Calculated properties

Calculations on oxygen-site sulfur (S_O) in zirconium orthosilicate (space group I41/amd) with r2SCAN yield a sulfur Bader net charge at a total defect charge of +4 of 1.15 e, a sulfur Bader net charge at a total defect charge of +2 of -0.18 e and a sulfur Bader net charge at a total defect charge of 0 of -1.28 e.